Computed values

Crystal	Space group	Case	Method	Remark	Substitution energy [eV]
SiTe	R-3m	Ni<sub>Si</sub> center, 1 in 14	r²SCAN	doubtful: it includes the strain energy of another functional's geometry	0.11
Ag<sub>2</sub>HgSiS<sub>4</sub>	Pmn2<sub>1</sub>	Cu<sub>Hg</sub> center, 1 in 4	LDA	doubtful: it includes the strain energy of another functional's geometry	0.11
B<sub>3</sub>Si	Imma	Co<sub>B</sub> center (site 4 of 4), 1 in 48	PBEsol	doubtful: the cell isn't fully relaxed	2.24
ordered PbSe<sub>0.5</sub>S<sub>0.5</sub>	P4/nmm	Bi<sub>Pb</sub> center (next to 1 S and 5 Se), 1 in 16	PBEsol	doubtful	0.36
Ta<sub>2</sub>Nb<sub>2</sub>Ru	I4/mmm	Ti<sub>Ta</sub> center, 1 in 10	HSE06	-	-0.15
Ba2RuIrGa6	Fm-3m	Sn substituting for Ga, 1 in 24	r²SCAN	doubtful: this method may have relaxed the cell to another structure than the given one	-0.24
ZrW<sub>2</sub>O<sub>8</sub>	Pmn2<sub>1</sub>	Hf<sub>Zr</sub> center, 1 in 4	r²SCAN	doubtful	-0.24
CaPd<sub>2</sub>NiGa<sub>4</sub>	R-3m	Cu<sub>Pd</sub> center, 1 in 8	r²SCAN	doubtful	0.96
TiV<sub>5</sub>W<sub>2</sub>	I4/mmm	Ta<sub>Ti</sub> center, 1 in 4	r²SCAN	-	-0.09
ScAgZn<sub>2</sub>	F-43m	Mg<sub>Ag</sub> center, 1 in 8	r2SCAN+SOC	doubtful: it includes the strain energy of another functional's geometry	0.34
NbFe<sub>4</sub>Rh	F-43m	Mn<sub>Nb</sub> center, 1 in 4	r²SCAN	doubtful	0.69
YZrSb	I4/mmm	Bi<sub>Sb</sub> center, 1 in 10	PET-OMat-S (machine-learned potential)	-	0.79
L12 TiPt<sub>3</sub>	-	Sn<sub>Pt</sub> center, 1 in 24	PBEsol	-	1.93
Y<sub>2</sub>HfP<sub>3</sub>	P-3m1	Sr<sub>Y</sub> center, 1 in 8	r²SCAN	-	1.41
Cu<sub>2</sub>CdO<sub>4</sub>	I4<sub>1</sub>/a	In<sub>Cd</sub> center, 1 in 4	PBEsol	-	-1.63
ordered CdSnP<sub>0.5</sub>Sb<sub>1.5</sub>	C2	Pb<sub>Sn</sub> center, 1 in 8	r2SCAN+rVV10	-	0.48